DFT results

Compound  System  Theory  Remark  Fermi-referenced C 1s XPS binding energy calibrated to a single measured peak [eV]
bare Al(111)  C atom (bonded to 2 C and O) of intact adsorbed acetylacetone (enol), coverage 0.91 per nm²  r2SCAN ΔSCF on r2SCAN+rVV10 geometries  its lab check passed, but had no case like this  285.71
clean TiN(100) surface  C atom (in C4F6; bonded to F and 2 C; one of 2 alike) of reacted octafluorocyclobutane (split into C4F6 (on Ti) and 2 × F (on Ti)), coverage 0.86 per nm²  r2SCAN ΔSCF on r2SCAN+rVV10 geometries  its lab check passed, but had no case like this; other products may be lower; a charge-transfer final state, so the main line may lie higher  287.91